Computed values

compound  space group  method  remark  enthalpy of formation [eV per atom]
hexagonal Nb₄SiC₂P  P6̄m2  r2SCAN  -  -0.78
monoclinic ordered Zr₂Co₂Al₀.₅Ga₀.₅  C2/m  PBEsol  -  -0.50
MgSc2Ni  P4/mmm  RPA@PBEsol  doubtful: it includes the strain energy of another functional's geometry  -0.28
trigonal ordered ZrS₀.₅Se₁.₂₅Te₀.₂₅  P3m1  MS1  doubtful: it includes the strain energy of another functional's geometry  -1.40
orthorhombic ordered SnS₀.₅Se₁.₅  Pmn2₁  r2SCAN+rVV10  -  -0.47
monoclinic Co₃Fe₃Mn₂Hf₄  C2/m  r2SCAN  doubtful: it includes the strain energy of another functional's geometry  -0.24
tetragonal Ag₄ScCa₂Ge₃  P4̄m2  r2SCAN  -  -0.35
monoclinic AlCdAuTe₃  Cm  vdW-DF-cx  -  -0.17